First-principles data

Calculations on Ti substituting for Mo at the coincidence interface of tetragonal MoSi$_{2}$(110) with bcc Ta(110) (one solute atom per 1.06 nm², with Ta strained 1.4% and -3.1% to fit a 3:7 surface-cell match at 24.7° rotation) with PBEsol (remark: the same calculation in r2SCAN missed its lab check; an idealized interface, with no sites tried inside the Ta; the conductor would break within itself first) yield a Rice-Wang change in work of separation per solute atom, solute on the MoSi$_{2}$ fracture surface (negative if embrittling) of -0.49 eV. Calculations on the Si→Cl substitution at the coincident-site-lattice interface of C54 TiSi$_{2}$(001) and 2H (wurtzite) AlN(000-1) with N termination (a single solute atom per 0.79 nm², 4:9 in-plane cell ratio, misoriented by 0.1°, AlN strained 2.5%/1.9%, shortest axis taken as a and longest as c) with r²SCAN (remark: this method missed its lab check; an idealized interface, with no sites tried inside the AlN; may depend strongly on the coverage; the conductor would break within itself first; the fracture surfaces are metastable) yield a Rice-Wang change in work of separation per solute atom, solute on the TiSi$_{2}$ fracture surface (negative if embrittling) of -2.73 eV and a change in work of separation per unit area, solute on the TiSi$_{2}$ fracture surface of -0.56 J m-2. Calculations on Ta substituting for Si at the Σ5 (310)[001] symmetric tilt grain boundary in fluorite CoSi2 (one solute atom per 0.89 nm²) with PBEsol (remark: not checked against measurements; the fracture surfaces are metastable) yield a Rice-Wang change in work of separation per solute atom, solute left in its as-cleaved position (negative if embrittling) of 0.89 eV. Calculations on Ta_Al at the Σ5 (310)[001] STGB in L1₂ Al$_{3}$Sc (one impurity atom per 1.06 nm²) with RPBE (remark: not checked against measurements) yield a Rice-Wang ΔW$_{sep}$ per solute, most favorable free-surface site on either side of the fracture (< 0 embrittling) of 0.87 eV. With PBEsol, we obtain for interstitial B at the Σ3 (111)[1-10] symmetric tilt grain boundary in fluorite NiSi2 (one solute atom per 0.88 nm²) (remark: not checked against measurements; on the faces it's nearly two separate defects) a Rice-Wang change in work of separation per solute atom, solute left in its as-cleaved position (negative if embrittling) of 1.41 eV. With PBEsol, we obtain for Ag-segregated Mo(110)/3C-SiC(111) coincidence interface, Si-terminated (one solute atom per 0.84 nm², with SiC strained 2.3% and 0.2% to fit a 6:5 surface-cell match at 19.5° rotation) (remark: the same calculation in r2SCAN missed its lab check; an idealized interface, with no sites tried inside the SiC; includes a transfer of charge that parted faces wouldn't have) a Rice-Wang change in work of separation per solute atom, solute on the SiC fracture surface (negative if embrittling) of -1.18 eV. Calculations on substitutional Cl on the Si site at the Si-terminated CoSi$_{2}$(111)/Ta-terminated WC-type TaN(0001) coincidence interface (one solute atom per 0.86 nm², with TaN strained -2.2% and -2.2% to fit a 7:12 surface-cell match at 10.9° rotation) with r²SCAN (remark: this method missed its lab check; an idealized interface, with no sites tried inside the TaN; the conductor would break within itself first) yield a Rice-Wang change in work of separation per solute atom, solute on the TaN fracture surface (negative if embrittling) of -3.69 eV and a change in work of separation per unit area, solute on the TaN fracture surface of -0.69 J m-2. With r²SCAN, we obtain for Mn-decorated (21-31) twin boundary in hcp Ru (one impurity atom per 0.93 nm²) (remark: only its sign was checked against measurements; the host has moments that may be an artifact) a Rice-Wang change in work of separation per solute atom, solute left in its as-cleaved position (negative if embrittling) of -0.79 eV and a change in work of separation per area, solute retained at the site exposed by cleavage of -0.14 J m-2. With PBEsol, we obtain for Ge at the Σ7 (321)[-111] STGB of bcc Mo (one impurity atom per 0.93 nm²) (remark: only its sign in r2SCAN was checked against measurements) a Rice-Wang ΔW$_{sep}$ per solute, most favorable free-surface site on either side of the fracture (< 0 embrittling) of -1.13 eV. Calculations on Ni substituting for Ir at the Σ5 (310)[001] symmetric tilt grain boundary in IrAl with the CsCl structure (one impurity atom per 0.85 nm²) with PBEsol (remark: not checked against measurements) yield a Rice-Wang ΔW$_{sep}$ per solute, most favorable free-surface site on either side of the fracture (< 0 embrittling) of -0.06 eV. With PBEsol, we obtain for Mg segregated to the coincidence interface between Mo(110) and Ti(0001) (one solute atom per 1.05 nm², with Ti strained 1.4% and -0.6% to fit a 15:14 surface-cell match at 0.4° rotation) (remark: the same calculation in r2SCAN missed its lab check; an idealized interface, with no sites tried inside the Ti; the partner has distorted; a lower, rearranged form isn't counted) a change in Griffith work of interfacial separation per solute atom (Rice-Wang, negative if embrittling), solute on the titanium fracture surface of -1.34 eV. With PBEsol, we obtain for Pd-segregated Cu(111)/3C-SiC(-1-1-1) coincidence interface, C-terminated (one solute atom per 0.72 nm², with SiC strained -1.4% and -1.4% to fit a 13:9 surface-cell match at 13.9° rotation) (remark: the same calculation in r2SCAN missed its lab check; an idealized interface, with no sites tried inside the SiC) a change in Griffith work of interfacial separation per solute atom (Rice-Wang, negative if embrittling), solute on the copper fracture surface of -0.16 eV. Calculations on Si substituting for Cu at the coincidence interface of Al-terminated θ-CuAl2(001) with Ti(0001) (one solute atom per 1.08 nm², with Ti strained 0.1% and -3.6% to fit a 3:15 surface-cell match at 15° rotation) with PBEsol (remark: the same calculation in r2SCAN missed its lab check; an idealized interface, with no sites tried inside the Ti; the partner has distorted; the interface was relaxed in a higher electronic state; the conductor would break within itself first; the fracture surfaces are metastable) yield a Rice-Wang change in work of separation per solute atom, solute on the CuAl$_{2}$ fracture surface (negative if embrittling) of 1.06 eV. With RPBE, we obtain for Mn-for-Al substitution at the coincidence-site-lattice interface of θ-CuAl$_{2}$(001) (Al-terminated) and α-quartz SiO$_{2}$(0001) (O-terminated) (one solute atom per 1.08 nm², with SiO$_{2}$ strained 3.5% and -0.4% to fit a 3:5 surface-cell match at 15° rotation) (remark: the same calculation in r2SCAN missed its lab check; an idealized interface, with no sites tried inside the SiO2; the partner has distorted; the conductor would break within itself first; the fracture surfaces are metastable; the bare oxygen-rich face may have a lower form) a Rice-Wang change in work of separation per solute atom, solute on the CuAl$_{2}$ fracture surface (negative if embrittling) of -0.03 eV. Calculations on Ge at the coincidence interface of Mo(110) with β-Si3N4(0001) (one solute atom per 1.05 nm², matched at 15:2 surface cells, rotated by 19.5°, Si3N4 strained by 3.6% and 1.5%) with PBEsol (remark: the same calculation in r2SCAN missed its lab check; an idealized interface, with no sites tried inside the Si3N4; the fracture surfaces are metastable) yield a change in Griffith work of interfacial separation per solute atom (Rice-Wang, negative if embrittling), solute on the molybdenum fracture surface of -0.96 eV. With PBEsol, we obtain for interfacial Ag in the Mo(110)/N-TaN(0001) coincidence interface (N-terminated TaN, WC structure type) (one solute atom per 1.05 nm², with TaN strained 1.4% and -0.7% to fit a 15:14 surface-cell match at 0.4° rotation) (remark: the same calculation in r2SCAN missed its lab check; an idealized interface, with no sites tried inside the TaN; the fracture surfaces are metastable) a change in Griffith work of interfacial separation per solute atom (Rice-Wang, negative if embrittling), solute on the molybdenum fracture surface of -1.76 eV. With PBEsol, we obtain for Ti substituting for Mo at the coincidence interface of tetragonal MoSi2(110) with Si-terminated 3C-SiC(111) (one solute atom per 0.71 nm², matched at 4:9 surface cells, rotated by 0.1°, SiC strained by -2% and -2.3%) (remark: the same calculation in r2SCAN missed its lab check; an idealized interface, with no sites tried inside the SiC; includes a transfer of charge that parted faces wouldn't have) a Rice-Wang change in work of separation per solute atom, solute on the SiC fracture surface (negative if embrittling) of 1.83 eV. Calculations on Ga at the coincidence interface of Cu(111) with Ti-terminated TiN(111) (one solute atom per 0.66 nm², matched at 4:3 surface cells, rotated by 30°, TiN strained by -2.4% and -2.4%) with RPBE (remark: the same calculation in r2SCAN missed its lab check; an idealized interface, with no sites tried inside the TiN; the conductor would break within itself first) yield a change in Griffith work of interfacial separation per solute atom (Rice-Wang, negative if embrittling), solute on the copper fracture surface of -0.08 eV. With PBEsol, we obtain for Ru substituting for Co at the coincidence interface of Si-terminated CoSi2(111) with Ru(0001) (one solute atom per 0.86 nm², with Ru strained 2% and 2% to fit a 7:13 surface-cell match at 5.2° rotation) (remark: the same calculation in r2SCAN missed its lab check; an idealized interface, with no sites tried inside the Ru; the conductor would break within itself first) a Rice-Wang change in work of separation per solute atom, solute on the CoSi$_{2}$ fracture surface (negative if embrittling) of 0.91 eV. With PBEsol, we obtain for Ge at the coincidence interface of Ru(0001) with O-terminated α-quartz SiO2(0001) (one solute atom per 0.82 nm², matched at 13:4 surface cells, rotated by 13.9°, SiO2 strained by -0.9% and -0.9%) (remark: the same calculation in r2SCAN missed its lab check; an idealized interface, with no sites tried inside the SiO2; the fracture surfaces are metastable; the bare oxygen-rich face may have a lower form) a change in Griffith work of interfacial separation per solute atom (Rice-Wang, negative if embrittling), solute on the ruthenium fracture surface of -0.53 eV. Calculations on the Ru(0001)/Ti(0001) coincidence interface with a solute P atom (one solute atom per 1.01 nm², with Ti strained 2.2% and 2.2% to fit a 16:13 surface-cell match at 13.9° rotation) with RPBE (remark: the same calculation in r2SCAN missed its lab check; an idealized interface, with no sites tried inside the Ti; a lower structure may exist; the conductor would break within itself first) yield a change in Griffith work of interfacial separation per solute atom (Rice-Wang, negative if embrittling), solute on the titanium fracture surface of -0.96 eV. Calculations on Mo on the Ti site at the (131) twin boundary in C54 TiSi$_{2}$ (one solute per 0.73 nm² of boundary, lattice parameters ordered a < b < c) with PBEsol (remark: not checked against measurements) yield a Rice-Wang ΔW$_{sep}$ per solute, most favorable free-surface site on either side of the fracture (< 0 embrittling) of -0.13 eV. With RPBE, we obtain for Ge dopant at the coincident-lattice interphase boundary between Ru(0001) and body-centred cubic Ta(110) (one solute atom per 0.76 nm², with Ta strained 0.2% and -1.8% to fit a 6:5 surface-cell match at 19.5° rotation) (remark: the same calculation in r2SCAN missed its lab check; an idealized interface, with no sites tried inside the Ta; the conductor would break within itself first) a change in Griffith work of interfacial separation per solute atom (Rice-Wang, negative if embrittling), solute on the tantalum fracture surface of -0.61 eV. With PBEsol, we obtain for Zr at the Ru(0001)/TiN(111) coincidence interface with N-terminated TiN (one solute atom per 1.01 nm², with TiN strained 0.3% and 0.3% to fit a 16:13 surface-cell match at 13.9° rotation) (remark: the same calculation in r2SCAN missed its lab check; an idealized interface, with no sites tried inside the TiN) a Rice-Wang change in work of separation per solute atom, solute on the TiN fracture surface (negative if embrittling) of -1.45 eV. Calculations on Hf segregated at the Σ3 (112)[1-10] symmetric tilt grain boundary in fcc Cu (one impurity atom per 0.63 nm²) with RPBE (remark: only its sign in r2SCAN was checked against measurements) yield a Rice-Wang ΔW$_{sep}$ per solute, most favorable free-surface site on either side of the fracture (< 0 embrittling) of 0.42 eV. Calculations on Hf segregated at the Σ3 (112)[1-10] symmetric tilt grain boundary in fcc Rh (one impurity atom per 0.71 nm²) with r²SCAN (remark: only its sign was checked against measurements) yield a Rice-Wang change in work of separation per solute atom, solute left in its as-cleaved position (negative if embrittling) of 0.00 eV and a change in work of separation per area, solute retained at the site exposed by cleavage of 0.00 J m-2.